alpha-quartz SiO2, Hf_{Si}–As_{Si} center, charge +1, atom: As with 4 O at 1.67 to 1.68 Å, part of the defect by PBEsol ΔSCF on r2SCAN geometries (remark: such values missed their lab check) -> As 3d core-level shift with respect to As_Si in the +1 charge state -0.31 eV
wurtzite AlN [P63mc, no. 186], Si_{N}, net spin 3 μB at charge +2 and 2 μB at charge +1 by r2SCAN (remark: the spin is unsure) -> configuration-coordinate difference ΔQ between the q = +2 and q = +1 equilibrium geometries 1.55 amu^½ Å, maximum ionic displacement between the +2 and +1 charge states 0.16 Å
amorphous InGaZnO4, O atom (bonded to 1 In and 2 Ga; 3.02 Å from the defect) at an O vacancy (charge 0; the missing O was bonded to 2 In and 1 Ga; nearest metals In at 1.9 Å, In at 1.9 Å, Ga at 3.0 Å, In at 3.1 Å and Ga at 3.5 Å) by HSE06 on r2SCAN geometries (remark: such values missed their lab check; a learned potential made the glass) -> nuclear quadrupole coupling constant C_Q of ¹⁷O 5.81 MHz
ZrNi2Al5 [I4/mmm] by PBEsol (remark: not checked against measurements) -> Fermi surface area (both spin channels included) 18.2 Å⁻², Fermi velocity averaged over the Fermi surface 5.79 ×10⁵ m/s, DOS at EF 0.301 states/(eV atom)
H-terminated Si(001)-(2×1) under −3.0% biaxial strain, reaction Si2H6(g) + H* → SiH3* + SiH4(g) (exchange with a surface group; the molecule's Si atom gives one of its own H atoms to the leaving group, and takes the surface's) at a surface Si atom, 2.22 nm² cell by transition-state theory on r2SCAN+rVV10 (remark: not checked against measurements) -> common logarithm of the barrier-crossing frequency per free site, in s⁻¹, from the gas at 1 Torr and 400 °C -9.4, common logarithm of the barrier-crossing frequency per free site, in s⁻¹, from the gas at 1 Torr and 600 °C -6.6, common logarithm of the barrier-crossing frequency per free site, in s⁻¹, from the gas at 1 Torr and 800 °C -4.8, common logarithm of the barrier-crossing frequency per free site, in s⁻¹, from the gas at 1 Torr and 1000 °C -3.5, log10 k_ads→TS (k in s⁻¹) at 400 °C -0.6, log10 k_ads→TS (k in s⁻¹) at 600 °C 2.4
pyrrole adsorbed on bare TiN(100), coverage 0.86 per nm², intact by r2SCAN+rVV10 (remark: this method missed its lab check) -> adsorption energy E_ads (negative = exothermic) -0.79 eV
aqueous cleavage of the Si-Si bond of Si(SiH3)(CH3)(OH)-SiH3 (a cluster model of silicon with carbon) by HF, 3 further explicit waters, etchant at 1 mol/L, associative path by PBE0-D3(BJ)/SMD//B3LYP-D4 (remark: this method missed its lab check) -> Gibbs energy of activation at 25 °C taken as the largest increase from the reactants or any preceding minimum 89.5 kJ mol⁻¹, log10 of the per-bond transition state theory rate in s⁻¹ at 25 °C in 1 M etchant -2.9
an isolated pair of neutral Rh and Os atoms, lowest electronic state found, classical scattering by the repulsive part of the potential, by centre-of-mass energy by scalar-relativistic LDA (remark: not checked against measurements) -> cross section for momentum transfer at an energy of 100 eV 4.76 Å², cross section for momentum transfer at an energy of 300 eV 3.29 Å², cross section for momentum transfer at an energy of 1000 eV 1.98 Å², cross section for momentum transfer at an energy of 3000 eV 1.13 Å²
I-covered Cu(111) surface (atomic I adlayer), 0.9 nm² cell by rev-vdW-DF2 -> work function at an adsorbate density of 1.1 nm⁻² 4.90 eV, Δq_Bader per adsorbate (mean, negative for electron gain) at 1.1 nm⁻² -0.25 e, work function at an adsorbate density of 2.2 nm⁻² 4.85 eV, Δq_Bader per adsorbate (mean, negative for electron gain) at 2.2 nm⁻² -0.25 e, work function at an adsorbate density of 3.3 nm⁻² 4.84 eV, Δq_Bader per adsorbate (mean, negative for electron gain) at 3.3 nm⁻² -0.25 e
CHCHCHCHCHCHCCH* fragmentation step giving CHCHCHCHCCH* + C2H2* on a θ-CuAl2(001) slab terminated by Al by optB88-vdW//rev-vdW-DF2 (remark: not checked against measurements) -> ΔE_rxn (species adsorbed separately) 0.14 eV
vacancy-compensated Be-doped Pca2₁ HfO2, Be on 6.25% of cation sites and vacancies on 3.12% of O sites, stress-free, one quasi-random Hf30Be2O62 cell, single domain, axis 1 the long one and 3 along the polarization as counted from fluorite by HSE06 (remark: not checked against measurements) -> piezoelectric tensor element e33 -1.11 C/m², piezoelectric tensor element e31 -1.71 C/m², piezoelectric tensor element e32 -1.23 C/m², piezoelectric tensor element e15 -0.11 C/m², piezoelectric tensor element e24 0.64 C/m²
the aqueous cleavage of the Ga-P bond of Ga(OH)2(H2O)-PH2 (a cluster model of GaP) by OH⁻, 4 further explicit waters, etchant at 1 mol/L, an alternative to the lowest path found, hydrolysis by ωB97M-V/SMD//B3LYP-D4 (remark: this method missed its lab check; the metal has fewer neighbors than in many solids, so may react far more easily than its film; the metal may hold too few waters; ωB97M-V's barriers on metals are below measured ones) -> Gibbs energy of activation at 25 °C taken as the largest increase from the reactants or any preceding minimum 104.5 kJ mol⁻¹